## In3BP2Sb2 (space group Pm)
PBEsol results
N(E) within ~0.2 eV of E_F: 0.401 states/eV per atom

## Fe2CoNi3 (space group P2/m)
PET-OMat-S (machine-learned potential) results
remark: without LO-TO splitting
highest phonon wavenumber at q = 0 (without LO–TO splitting): 282 cm⁻¹

## Mg5ZnSSe5 (space group R3)
PET-MAD-S 1.6 (machine-learned potential) results
E_form: -1.40 eV per atom

## C4H7I2NTe2 (space group Cc), +3.6% uniaxial strain parallel to [001]
r2SCAN+SOC results
orientationally averaged effective hole mass (harmonic average): 3.193 m_0